Calculated properties

orthorhombic LaGe (No. 63) by r2SCAN meta-GGA -> density 6.50 g/cm³, cohesive energy 4.83 eV/atom
Tl2SeO3 (P321) by r2SCAN+rVV10 -> volume 20 Å³/atom
trigonal Nb4C3S (No. 156) by anisotropic Eliashberg theory in PBEsol -> superconducting temperature by anisotropic Eliashberg theory 6.1 K
rhombohedral Al2Cu2Ca3As4 (No. 166) by r2SCAN+rVV10 -> net magnetic moment 0.0 μB/atom
Ba2MgAl3 (R-3m) by r2SCAN meta-GGA -> share of sunlight that a flat surface absorbs 38 %, plasmonic quality −ε1/ε2 at 633 nm 0.18, reflectance at 633 nm 58 %, transmittance of daylight through a film 10 nm thick 25 %, contrast of the reflectance between polarisations at 633 nm 6 points
MgBeIn2Te5 (P1) by r2SCAN meta-GGA -> volume 33 Å³/atom
tetragonal CdMgLi (No. 107) by r2SCAN meta-GGA -> formation energy -0.2 eV/atom
tetragonal MnLiP (No. 129) by r2SCAN meta-GGA -> mean electron effective mass 0.84 m_e
LiZr2S4 (Fd-3m) by PBEsol, at 300 K with vibrations -> volume at 300 K with vibrations by PBEsol 20.79 Å³ per atom
CaAuGa (Pnma) by r2SCAN meta-GGA -> share of sunlight that a flat surface absorbs 40 %, plasmonic quality −ε1/ε2 at 633 nm 0.00, reflectance at 633 nm 49 %, transmittance of daylight through a film 10 nm thick 26 %, contrast of the reflectance between polarisations at 633 nm 10 points, ratio of the second-greatest to the greatest of the three principal plasma energies 0.96
cubic ordered Sr0.5Ca0.5 (No. 221) by r2SCAN meta-GGA -> volume 50 Å³/atom
hexagonal Ba3Te2O9 (No. 194) by r2SCAN meta-GGA -> electronic permittivity 3.34, lowest optical vibration at Γ -45 cm⁻¹, highest vibration at Γ, with the longitudinal shift 770 cm⁻¹
Li2GeO3 (P61) by r2SCAN meta-GGA -> largest coupling of a longitudinal thickness vibration 16.3 %, largest longitudinal piezoelectric strain coefficient 16.7 pC/N, largest longitudinal piezoelectric stress coefficient 1.38 C/m², largest transverse coefficient e31,f of a clamped film 0.89 C/m², largest longitudinal piezoelectric voltage coefficient 159.7 mV m/N, largest harvesting figure e31,f²/ε 8.5 GPa
Ca2MnAs2 (Cmc21) by r2SCAN, averaged at 300 K -> mean hole mass 1.66 mₑ
triclinic UBaO2Br6 (No. 1) by r2SCAN meta-GGA -> density 4.40 g/cm³, cohesive energy 4.06 eV/atom
trigonal RhHgLiF6 (No. 163), temperature: 300 by Boltzmann equation in PET-MAD, on a structure that the potential relaxed and DFT didn't -> share of the lattice thermal conductivity that is tunnelling between modes at 300 K by the Boltzmann equation in a learned potential 16 %, share of the heat-carrying phonons' scattering that is by four-phonon collisions at 300 K by the Boltzmann equation in a learned potential 12 %, free path beyond which half of the heat is carried at 300 K by the Boltzmann equation in a learned potential 19.3 nm
tetragonal HgPt5Se (No. 123) by r2SCAN+rVV10 -> formation energy 0.0 eV/atom
hexagonal Ga2La2Br (No. 194) by r2SCAN meta-GGA -> phonon-limited resistivity at 300 K along the best direction in r2SCAN 37.55 μΩ cm
orthorhombic VTaP (No. 62), wavelength: 450, thickness: 10 by DFT (PBEsol) -> least plasma energy over polarisations 3.77 eV, reflectance at 450 nm 54 %, plasmonic quality −ε1/ε2 at 450 nm 0.00, lightness L* 78, redness a* 3, yellowness b* 0.00
tetragonal Ir2HfMg (No. 123) by r2SCAN meta-GGA -> net magnetic moment 0.0 μB/atom
tetragonal InLi3 (No. 123) by r2SCAN meta-GGA -> largest atomic moment 0.08 μB, magnetisation 0.03 T, size of the spin polarisation at Fermi level 12 %, lead of parallel spins over the best other order 13 meV per magnetic atom
rock-salt ThGe by DFT (PBEsol) -> phonon-limited resistivity at 300 K 29 μΩ cm
triclinic ZnLiI7 (No. 1) by r2SCAN meta-GGA -> static dielectric constant 10
tetragonal AlLaSi (No. 109) by r2SCAN meta-GGA -> volume 23 Å³/atom
tetragonal InCl (No. 129) by HSE06 hybrid DFT -> computed band gap 2.8 eV
tetragonal NbSrKO4 (No. 107) by a learned potential, harmonic, on a structure that the potential relaxed and DFT didn't -> lowest optical phonon at Γ (negative if imaginary) by a learned potential -88 cm⁻¹, highest phonon at Γ without the LO shift by a learned potential 698 cm⁻¹, lowest phonon among the waves that double the cell (negative if imaginary) by a learned potential -82 cm⁻¹, most imaginary phonon (negative, or 0 if there is none) by a learned potential -88 cm⁻¹, top of the phonon spectrum by a learned potential 897 cm⁻¹
antiperovskite PtFe3N, double counting: fixed, kelvin: 600 by PBEsol+DMFT at 600 K with a fixed double counting, paramagnetic -> paramagnet's gap by DMFT 0.0 eV, mass enhancement by DMFT 4.4, electronic heat capacity coefficient γ by DMFT, per formula unit 93.4 mJ/(mol K²), paramagnet's largest lasting local moment along one axis by DMFT 2.0 μB, largest instantaneous local moment along one axis by DMFT 2.51 μB
ThCr2Si2-type Ni2KSe2 by r2SCAN meta-GGA -> largest atomic moment 0.96 μB, magnetisation 0.27 T, size of the spin polarisation at Fermi level 32 %, lead of parallel spins over the best other order 6 meV per magnetic atom
AgZnScSe3 (R3m) by a switching path (energies and Berry phases in r2SCAN) -> ideal switching field 104.9 MV/cm
orthorhombic Tl3Mg (No. 44) by r2SCAN meta-GGA -> net magnetic moment 0.0 μB/atom
triclinic Ta2Hg3O2F8 (No. 1) by r2SCAN+rVV10 with independent particles and HSE06's gap, where absorption reaches 1 per μm (remark: by direct transitions alone, 0.03 eV above the indirect gap) -> photon energy at which absorption reaches 1 per μm 2.26 eV
rhombohedral ZnLaAsO (No. 166), temperature: 300 by Boltzmann equation in PET-MAD (on a structure that the potential relaxed and DFT didn't) -> mean lattice thermal conductivity at 300 K by the Boltzmann equation in a learned potential 5.80 W/(m K), lattice thermal conductivity in its best direction at 300 K by the Boltzmann equation in a learned potential 6.90 W/(m K), lattice thermal conductivity in its worst direction at 300 K by the Boltzmann equation in a learned potential 3.70 W/(m K), ratio of the best direction's lattice thermal conductivity to the worst's at 300 K by the Boltzmann equation in a learned potential 1.88, mean lattice thermal conductivity with one isotope of each element at 300 K by the Boltzmann equation in a learned potential 5.90 W/(m K), mean width of the phonons, as a share of their frequency, at 300 K by the Boltzmann equation in a learned potential 2.3 %